Calculated properties

LaSeCl (F-43m) was studied in vdW-DF-C09 (remark: doubtful), where its mh* (harmonic average over directions) equals 0.806 m_0.
Within r2SCAN meta-GGA, AgInSnTe4 (I-4) is found to have a mh* (harmonic average over directions) of 0.225 m_0.